| formula | case | functional | remark | result |
|---|---|---|---|---|
| TaCl5 on an initially clean (010) face of NiSi, orthorhombic Pnma cell, shortest axis b | coverage 0.89 per nm², intact | r2SCAN+rVV10 | the thin slab distorts; the surface is metastable, as it has a lower form; at best metastable, as a reacted form is lower in r2SCAN+rVV10 | Bader charge on the adsorbate (net, positive for electron loss) -0.66 e; adsorbate-induced work function change 0.37 eV |
| gas-phase reaction Hf(MeCp)2(CH3)2 + B(OH)(OSiH3)2 → Hf(OB(OSiH3)2)(MeCp)2(CH3) + CH4 | second reactant: a molecular model of boron's hydroxyl; surface modeled: silica | ωB97X-D3(BJ) | - | length of the reacting H–O bond in the second reactant 0.96 angstrom; H–O Mayer bond order in the second reactant (reacting bond) 0.91 |
| free-standing (110) slab of polar orthorhombic (Pca21) Hf0.5Zr0.5O2 with 8 cation layers | polar axis c, Hf and Zr in alternate planes, with 1 × (O replaced by 2 Cl) on each face per 37 Å² cell | one-shot HSE06 on r2SCAN+rVV10 orbitals and geometries | not checked against measurements; the k-mesh can miss a band edge | electron affinity from the bulk CBM, averaged over both surfaces 3.80 eV |
| amorphous Si3N4 surface with 4.3 NH2 nm⁻² and 4.3 NH nm⁻² | reaction N-H* + Ru(tmm)(CO)3 → N-Ru(CO)3(tmm·H)* (Ru(tmm)(CO)3 = tricarbonyl(trimethylenemethane)ruthenium) at a full inhibitor layer of butylamine (bound by BuNH2 → C4H11N*; 1.7 per nm²), less one molecule per cell,, 1.16 nm² cell, gas at 10 Pa | transition-state theory on optB88-vdW//r2SCAN+rVV10 | not checked against measurements; a lower path may exist; from a constrained structure, not a true saddle; its edge-sharing tetrahedra may be unusually reactive; one patch of a glass that a learned potential made; the product can fall back, so it assumes a further step that takes 1 s; the slab has a lower form; the true top may be higher; with estimated vibrations | lg(r_net / s⁻¹) per site, competing pathways excluded, T = 150 °C -10.2; lg(r_net / s⁻¹) per site, competing pathways excluded, T = 250 °C -10.8; lg(r_net / s⁻¹) per site, competing pathways excluded, T = 350 °C -11.2 |
| Si | Sc in an interstitial position (Sc(i)), charge +2, spin 1/2, about C3v symmetry | HSE06 | - | total spin population on the Sc atoms 0.35 electrons; total spin population on the Si atoms 0.65 electrons |
| SiH2I⁻ formation by electron attachment to gas-phase SiH2I2 with loss of a neutral iodine atom | - | CCSD(T)//ωB97X-D3(BJ) | not checked against measurements | reaction threshold energy from thermochemistry at 0 K 0.82 eV |
| PH3 adsorbed on bare hexagonal La2O3(0001) | coverage 0.83 per nm², intact | ωB97M-V//r2SCAN+rVV10 | not checked against measurements | binding energy to the surface (negative if bound) -0.40 eV |
| aqueous [WO(OH)(H2O)4]²⁺ | distorted octahedral, doublet | B3LYP-D4/C-PCM with no outer waters | - | harmonic frequency of the highest-energy normal mode 3797 cm⁻¹ |